First-principles data

With r2SCAN, we obtain for Ru2Co3Ni (P3m1) a D(E) averaged from about 0.2 eV below to about 0.2 eV above E_F of 0.819 states/eV per atom, a spin polarization near the Fermi level of -25.12 % and a max. atomic spin moment m_s of 1.914 μ_B.
With LDA, we obtain for a film with its surfaces parallel to the (11-20) planes of TiAuAl (thickness: approx. 9 Å) a D(E) averaged from about 0.2 eV below to about 0.2 eV above E_F of 0.962 states/eV per atom.
With r2SCAN, we obtain for the (001) facet of tetragonal Pd4As (P-42_1c, #114) (film thickness 11.3 Å) a D(E) averaged from about 0.2 eV below to about 0.2 eV above E_F of 0.581 states/eV per atom.
With HISS, we obtain for a film with its surfaces parallel to the (100) planes of CoPt2Ni (~9 Å thick ({110} of the parent tetragonal lattice)) a D(E) averaged from about 0.2 eV below to about 0.2 eV above E_F of 0.260 states/eV per atom, a spin polarization near the Fermi level of -0.85 % and a max. atomic spin moment m_s of 2.624 μ_B.
Calculations on tetragonal BaGa3Al (I4mm, #107) with rev-vdW-DF2 yield a D(E) averaged from about 0.2 eV below to about 0.2 eV above E_F of 0.292 states/eV per atom.
Calculations on the (111) facet of cubic UAl3 (Pm-3m, #221) (film thickness 12.2 Å) with PBEsol+SOC (remark: not the ground state; doubtful) yield a D(E) averaged from about 0.2 eV below to about 0.2 eV above E_F of 1.823 states/eV per atom, a max. atomic spin moment m_s of 1.804 μ_B and a largest orbital moment magnitude on any atom of 2.371 μ_B.
Calculations on rhombohedral YHfP2 (R-3m, #166) with r2SCAN+SOC yield a D(E) averaged from about 0.2 eV below to about 0.2 eV above E_F of 0.340 states/eV per atom and an average v_F of 7.087 10⁵ m/s.
Calculations on the (100) surface of V5Al2 (C2/m) (9.1 Å film) with r2SCAN yield a D(E) averaged from about 0.2 eV below to about 0.2 eV above E_F of 0.932 states/eV per atom.
With OFR2, we obtain for a film with its surfaces parallel to the (001) planes of ZrTi3Nb3 (thickness ≈ 15 Å, indices referred to the ordered cell, Hf substituted for the outermost Zr) a D(E) averaged from about 0.2 eV below to about 0.2 eV above E_F of 1.513 states/eV per atom.
Calculations on the (100) surface of ZrCoBC (P4/nmm) (6.7 Å film) with HSE06 yield a D(E) averaged from about 0.2 eV below to about 0.2 eV above E_F of 0.311 states/eV per atom.
With r2SCAN+SOC, we obtain for the (100) surface of BaAg2In2 (P4/nmm) (4.8 Å film) a D(E) averaged from about 0.2 eV below to about 0.2 eV above E_F of 0.612 states/eV per atom.
Calculations on the (100) facet of tetragonal RuRhCo (I4mm, #107) (film thickness 9.2 Å) with HSE06 yield a D(E) averaged from about 0.2 eV below to about 0.2 eV above E_F of 0.554 states/eV per atom, a spin polarization near the Fermi level of -4.78 % and a max. atomic spin moment m_s of 2.330 μ_B.
Calculations on the (001) surface of CaPd4P2 (P42/mnm) (9.2 Å film) with r2SCAN yield a D(E) averaged from about 0.2 eV below to about 0.2 eV above E_F of 0.555 states/eV per atom.
Calculations on the (11-20) facet of rhombohedral Co3Pd3Ni (R3m, #160) (film thickness 5.2 Å) with r2SCAN yield a D(E) averaged from about 0.2 eV below to about 0.2 eV above E_F of 0.687 states/eV per atom, a spin polarization near the Fermi level of -51.98 % and a max. atomic spin moment m_s of 2.171 μ_B.
With r2SCAN, we obtain for the (001) facet of monoclinic Ti2Ta2C3 (C2/m, #12) (film thickness 15.5 Å) a D(E) averaged from about 0.2 eV below to about 0.2 eV above E_F of 0.453 states/eV per atom.
Calculations on a freestanding sheet of monoclinic MnNb2S6 (C2/m, #12) (number of layers: 2) with rVV10 (remark: not the ground state) yield a D(E) averaged from about 0.2 eV below to about 0.2 eV above E_F of 0.315 states/eV per atom, a spin polarization near the Fermi level of -51.04 % and a max. atomic spin moment m_s of 2.859 μ_B.
Calculations on the (010) facet of monoclinic NiCu4Al2 (Cm, #8) (film thickness 3.6 Å) with r2SCAN (remark: doubtful) yield a D(E) averaged from about 0.2 eV below to about 0.2 eV above E_F of 0.515 states/eV per atom.
With HSE06, we obtain for the (110) facet of tetragonal Sr4Mg3Al (P4/mmm, #123) (film thickness 14.3 Å) a D(E) averaged from about 0.2 eV below to about 0.2 eV above E_F of 0.699 states/eV per atom.
With r2SCAN, we obtain for a film with its surfaces parallel to the (100) planes of In2Te (approximately 9 Å thick, with Au on the outermost In sites) a D(E) averaged from about 0.2 eV below to about 0.2 eV above E_F of 0.520 states/eV per atom.
Calculations on rhombohedral Sn3P4 (R-3m, #166) with HISS yield a D(E) averaged from about 0.2 eV below to about 0.2 eV above E_F of 0.129 states/eV per atom.
Calculations on the (010) facet of monoclinic Nb2TiC3 (C2/m, #12) (film thickness 9.3 Å) with PBEsol yield a D(E) averaged from about 0.2 eV below to about 0.2 eV above E_F of 0.424 states/eV per atom.
Calculations on the (100) surface of La6RuTe5 (C2/m) (11.0 Å film) with SCAN+rVV10 yield a D(E) averaged from about 0.2 eV below to about 0.2 eV above E_F of 0.702 states/eV per atom.
Calculations on the (110) facet of CsCl-type VRu (film thickness 12.6 Å) with r2SCAN+SOC yield a D(E) averaged from about 0.2 eV below to about 0.2 eV above E_F of 1.273 states/eV per atom.
With HSE06, we obtain for triclinic Ta3W2Mo2 (P-1, #2) a D(E) averaged from about 0.2 eV below to about 0.2 eV above E_F of 0.530 states/eV per atom.
Calculations on hexagonal DyAgPb (P6_3mc, #186) with PBEsol yield a D(E) averaged from about 0.2 eV below to about 0.2 eV above E_F of 2.361 states/eV per atom, a spin polarization near the Fermi level of -89.61 % and a max. atomic spin moment m_s of 4.676 μ_B.
Calculations on the (100) facet of orthorhombic Pt4Pd3 (Immm, #71) (film thickness 5.5 Å) with PBEsol yield a D(E) averaged from about 0.2 eV below to about 0.2 eV above E_F of 2.070 states/eV per atom.
With HISS, we obtain for the (11-20) surface of Co4ZnGa3 (R-3m) (4.0 Å film) (remark: doubtful: the cells may be in different spin or electronic states, so their differences needn't come from the stated change) a D(E) averaged from about 0.2 eV below to about 0.2 eV above E_F of 0.264 states/eV per atom.
With MS-B86bl, we obtain for the (110) facet of monoclinic Zr8N3O2 (C2/m, #12) (film thickness 11.0 Å) a D(E) averaged from about 0.2 eV below to about 0.2 eV above E_F of 0.596 states/eV per atom.
Calculations on the (100) surface of CoPtNi2 (I-4m2) (9.0 Å film) with PBEsol yield a D(E) averaged from about 0.2 eV below to about 0.2 eV above E_F of 1.396 states/eV per atom, a spin polarization near the Fermi level of -67.38 % and a max. atomic spin moment m_s of 2.008 μ_B.
Calculations on the (10-10) facet of hexagonal Zr2TiN (P6_3/mmc, #194) (film thickness 11.0 Å) with r2SCAN yield a D(E) averaged from about 0.2 eV below to about 0.2 eV above E_F of 1.131 states/eV per atom.
Calculations on the (110) facet of tetragonal Rh8Ni (I4/mmm, #139) (film thickness 5.6 Å) with r2SCAN+rVV10 yield a D(E) averaged from about 0.2 eV below to about 0.2 eV above E_F of 1.502 states/eV per atom.
With PBEsol, we obtain for the (110) facet of NaCl-type RuH (film thickness 7.0 Å) a D(E) averaged from about 0.2 eV below to about 0.2 eV above E_F of 0.850 states/eV per atom.